lead zirconate titanate 50/50 (Pb₂ZrTiO₆) in P4mm was studied in revPBE (remark: doubtful: it includes the strain energy of another functional's geometry), where its energy per atom referenced to the Pmm2 structure equals -5.91 meV atom⁻¹.

Within optB88-vdW, Ta2O5 in Pmmn is found to have an energy per atom referenced to the Pmm2 structure of -14.10 meV atom⁻¹.